DFT results

compound	symmetry	case	functional	remark	result
α-cristobalite SiO2(101) with 4.9 single silanols per nm²	-	C atom (in C16H36MgN4; bonded to 3 H and C; C-C 1.50 Å; one of 2 alike) of reacted bis(N,N'-diisopropylacetamidinato)magnesium (turned into C16H36MgN4 (with H2 from the slab, on O)), coverage 0.61 per nm²	r2SCAN ΔSCF on r2SCAN+rVV10 geometries	not checked against measurements; other products may be lower	core-level C 1s binding-energy shift (relative to C bonded to 3 H and C in gaseous Mg(iPr-amd)2, 1.51 Å from its heavy neighbour) 1.11 eV; initial-state part of the C 1s shift (relative to C bonded to 3 H and C in gaseous Mg(iPr-amd)2, 1.51 Å from its heavy neighbour) 1.56 eV; final-state (screening) part of the C 1s shift (relative to C bonded to 3 H and C in gaseous Mg(iPr-amd)2, 1.51 Å from its heavy neighbour) -0.45 eV
amorphous HfO2 bearing 6.7 OH groups per square nanometer	-	C atom (bonded to 3 H and C) of intact adsorbed BuOH, at a coverage of 0.84/nm²	r2SCAN ΔSCF on r2SCAN+rVV10 geometries	not checked against measurements; one small patch, and a learned potential made the glass	core-level C 1s binding-energy shift (relative to C bonded to 3 H and C in gaseous BuOH) -0.88 eV; initial-state part of the C 1s shift (relative to C bonded to 3 H and C in gaseous BuOH) 0.44 eV; final-state (screening) part of the C 1s shift (relative to C bonded to 3 H and C in gaseous BuOH) -1.32 eV
bare Rh(111)	-	C atom (in C4MoO4; bonded to O and Mo, and to 3 Rh of the surface) of reacted Mo(CO)6 (split into C4MoO4 (on Rh) and 2 × CO (on Rh)), coverage 1.01 per nm²	RPBE ΔSCF on r2SCAN+rVV10 geometries	not checked against measurements; other products may be lower	C 1s core-level shift (work function of the adsorbate-free surface added) with respect to C bound to O and Mo in gaseous molybdenum hexacarbonyl -2.82 eV
pristine α-Al2O3(0001)	-	C atom (bonded to 3 H and Si; C-Si 1.85 Å; one of 2 alike) of intact adsorbed SiMe3(OMe), at a coverage of 0.73/nm²	PBEsol ΔSCF on r2SCAN+rVV10 geometries	not checked against measurements; at best metastable, as a reacted form is lower	core-level C 1s binding-energy shift (relative to C bonded to 3 H and Si in gaseous SiMe3(OMe)) -0.29 eV
bare Mo(110)	-	C atom (bonded to 2 H, C and Ru, and to Mo of the surface) of intact adsorbed RuCpEt(CO)2, coverage 0.89 per nm²	PBEsol ΔSCF on r2SCAN+rVV10 geometries	not checked against measurements	core-level C 1s binding-energy shift (relative to C bonded to 2 H, C and Ru in gaseous RuCpEt(CO)2, after adding the adsorbate-free surface's work function) -0.69 eV
(-111)-oriented monoclinic ZrO2 after surface hydroxylation (4.5 × 10¹⁴ OH/cm² in bridging sites)	-	C atom (bonded to H and 2 C) of intact adsorbed hexafluoroacetylacetone (enol), at a coverage of 0.75/nm²	HSE06 ΔSCF on r2SCAN+rVV10 geometries	not checked against measurements; at best metastable, as a reacted form is lower; a bond of the surface opens	C 1s XPS chemical shift with respect to gaseous hfacH (C bonded to H and 2 C) -2.10 eV
Si(100)-(2×1) with the dangling bond of every dimer atom saturated by one H	-	C atom (in C9H24HfN3; bonded to 2 H, N and C; one of 3 alike) of the adsorbed product of the step Si-H* + Hf(NEtMe)4 → Si-Hf(NEtMe)3* + HNEtMe, at a coverage of 0.85/nm²	r2SCAN ΔSCF on r2SCAN+rVV10 geometries	not checked against measurements; the product may have lower forms	C 1s chemical shift referenced to the carbon atom bonded to 2 H, N and C in the free tetrakis(ethylmethylamido)hafnium molecule -0.02 eV; initial-state part of the C 1s shift (relative to C bonded to 2 H, N and C in gaseous Hf(NEtMe)4) 1.00 eV; final-state (screening) part of the C 1s shift (relative to C bonded to 2 H, N and C in gaseous Hf(NEtMe)4) -1.02 eV
4H-SiC	P63mc	vacancy of C next to a vacancy of C, 4H polytype, charge 0, on the C site with 4 Si at 1.89 Å, atom: C with 4 Si at 1.87 to 1.93 Å, 3.0 Å from the defect	r2SCAN ΔSCF	such values missed their lab check	ΔE_B(C 1s) relative to the same site in the perfect lattice 0.21 eV; C 1s binding energy minus its site-averaged value in the defect-free lattice 0.24 eV; C 1s initial-state CLS vs. the equivalent site in defect-free bulk 0.34 eV; screening contribution to the C 1s binding-energy shift with respect to the corresponding site in the pristine crystal -0.13 eV
uncovered (0001) face of ruthenium	-	C atom (bonded to 2 C and N, and to Ru of the surface; C-C 1.42 to 1.44 Å, C-N 1.42 Å, C-surface Ru 2.35 Å) of intact adsorbed benzotriazole, at a coverage of 0.99/nm²	PBEsol ΔSCF on r2SCAN+rVV10 geometries	not checked against measurements	core-level C 1s binding-energy shift (relative to C bonded to N and 2 C in gaseous benzotriazole, 1.36, 1.39 and 1.41 Å from its heavy neighbours, after adding the adsorbate-free surface's work function) -1.05 eV
uncovered (111) face of iridium	-	C atom (bonded to H, O and 2 C) of intact adsorbed AlMe2(OiPr), at a coverage of 0.98/nm²	PBEsol ΔSCF on r2SCAN+rVV10 geometries	not checked against measurements; partly dissociated, with a bond stretched by over 18%	core-level C 1s binding-energy shift (relative to C bonded to H, O and 2 C in gaseous AlMe2(OiPr), after adding the adsorbate-free surface's work function) -0.65 eV
bare Cu(111)	-	C atom (in C8H8O2Ru; bonded to H, 2 C and Ru; one of 4 alike) of reacted tricarbonyl(1,3-cyclohexadiene)ruthenium (split into C8H8O2Ru (on Cu) and CO (on Cu)), coverage 1.14 per nm²	r2SCAN ΔSCF on r2SCAN+rVV10 geometries	not checked against measurements; other products may be lower	core-level C 1s binding-energy shift (relative to C bonded to H, 2 C and Ru in gaseous Ru(chd)(CO)3, 1.43, 1.51 and 2.22 Å from its heavy neighbours, after adding the adsorbate-free surface's work function) -1.37 eV; initial-state part of the C 1s shift (relative to C bonded to H, 2 C and Ru in gaseous Ru(chd)(CO)3, 1.43, 1.51 and 2.22 Å from its heavy neighbours, after adding the adsorbate-free surface's work function) 0.82 eV; final-state (screening) part of the C 1s shift (relative to C bonded to H, 2 C and Ru in gaseous Ru(chd)(CO)3, 1.43, 1.51 and 2.22 Å from its heavy neighbours, after adding the adsorbate-free surface's work function) -2.19 eV
amorphous InGaZnO4 bearing 6.9 OH groups per square nanometer	-	C atom (in a molecule with no bond to the surface; bonded to 3 C and Ru; one of 2 alike) of intact adsorbed Ru(EtCp)2, at a coverage of 0.86/nm²	PBEsol ΔSCF on r2SCAN+rVV10 geometries	not checked against measurements; one small patch, and a learned potential made the glass; the surface is metastable, as it has a lower form	core-level C 1s binding-energy shift (relative to C bonded to 3 C and Ru in gaseous Ru(EtCp)2) -0.48 eV
AlN(10-10) fully covered with Al-NH2 and N-H groups (one NH2 per top Al, one H per top N)	-	C atom (in C2H7AlN; bonded to 2 H, C and Al) of the adsorbed product of the step N-AlEt2* + NH3 → N-AlEt(NH2)* + C2H6 (earlier: AlEt3 monomer binds at N-H and loses Et as C2H6), at a coverage of 1.08/nm²	PBEsol ΔSCF on r2SCAN+rVV10 geometries	not checked against measurements; the product may have lower forms	C 1s core-level shift vs. C bonded to 2 H, C and Al in gas-phase Al(C2H5)3 -1.56 eV
uncovered (111) face of CoSi2 with a terminal silicon–cobalt–silicon trilayer	-	C atom (in C5MoO5; bonded to O and Mo; one of 5 alike) of reacted Mo(CO)6 (split into C5MoO5 (on Co and Si) and CO (on Co)), at a coverage of 0.91/nm²	r2SCAN ΔSCF on r2SCAN+rVV10 geometries	not checked against measurements; other products may be lower	C 1s core-level shift (work function of the adsorbate-free surface added) with respect to C bound to O and Mo in gaseous molybdenum hexacarbonyl -2.08 eV; initial-state part of the C 1s shift (relative to C bonded to O and Mo in gaseous hexacarbonylmolybdenum, after adding the adsorbate-free surface's work function) 0.27 eV; final-state (screening) part of the C 1s shift (relative to C bonded to O and Mo in gaseous hexacarbonylmolybdenum, after adding the adsorbate-free surface's work function) -2.35 eV
β-Si3N4(0001) surface with 6.0 NH2 and 6.0 NH groups per nm²	-	C atom (bonded to 3 H and Al; one of 2 alike) of intact adsorbed AlMe2(OiPr), at a coverage of 0.67/nm²	PBEsol ΔSCF on r2SCAN+rVV10 geometries	not checked against measurements	ΔBE(C 1s) vs. C bonded to 3 H and Al in AlMe2(OiPr)(g) -2.43 eV
pristine C54 TiSi2(001)	-	C atom (bonded to H, N and C, and to Si of the surface) of intact adsorbed pyrrole, at a coverage of 0.64/nm²	r2SCAN ΔSCF on r2SCAN+rVV10 geometries	not checked against measurements; the thin slab distorts; the surface is metastable, as it has a lower form	core-level C 1s binding-energy shift (relative to C bonded to H, N and C in gaseous pyrrole, after adding the adsorbate-free surface's work function) -1.82 eV; initial-state part of the C 1s shift (relative to C bonded to H, N and C in gaseous pyrrole, after adding the adsorbate-free surface's work function) 0.84 eV; final-state (screening) part of the C 1s shift (relative to C bonded to H, N and C in gaseous pyrrole, after adding the adsorbate-free surface's work function) -2.66 eV
bare NiAl(110)	-	C atom (bonded to 2 F, and to Ni of the surface) of intact adsorbed CF2, coverage 1.08 per nm²	PBEsol ΔSCF on r2SCAN+rVV10 geometries	not checked against measurements; at best metastable, as a reacted form is lower	ΔBE(C 1s) vs. C bonded to 2 F in gas-phase CF2, after adding the work function Φ of the adsorbate-free surface -6.06 eV
TiN(111), with a full layer of O in the places of the next N, and H on one O in three	-	C atom (in CH3O3S, which has no bond to the surface; bonded to 3 H and S) of reacted MeSO3H (split into CH3O3S (with no bond to the surface) and H (on O)), coverage 1.08 per nm²	r2SCAN ΔSCF on r2SCAN+rVV10 geometries	not checked against measurements; an idealized termination; other products may be lower; the hole is probably overscreened in this small cell; a charge-transfer final state, so the main line may lie higher	core-level C 1s binding-energy shift (relative to C bonded to 3 H and S in gaseous MeSO3H, after adding the adsorbate-free surface's work function) -2.06 eV; final-state (screening) part of the C 1s shift (relative to C bonded to 3 H and S in gaseous MeSO3H, after adding the adsorbate-free surface's work function) -0.82 eV
uncovered (110) face of tungsten	-	C atom (bonded to O and Mo, and to 3 W of the surface; one of 3 alike) of intact adsorbed Mo(CO)6, at a coverage of 0.88/nm²	RPBE ΔSCF on r2SCAN+rVV10 geometries	not checked against measurements; at best metastable, as a reacted form is lower	C 1s core-level shift (work function of the adsorbate-free surface added) with respect to C bound to O and Mo in gaseous molybdenum hexacarbonyl -3.79 eV
bare RuAl(110)	-	C atom (bonded to 3 H and Pt) of intact adsorbed Pt(MeCp)Me3, coverage 1.00 per nm²	PBEsol ΔSCF on r2SCAN+rVV10 geometries	not checked against measurements; partly dissociated, with a bond stretched by over 18%; at best metastable, as a reacted form is lower	C 1s core-level shift (CLS) referenced to C bonded to 3 H and Pt in a free MeCpPtMe3 molecule, with the adsorbate-free substrate's work function added -0.97 eV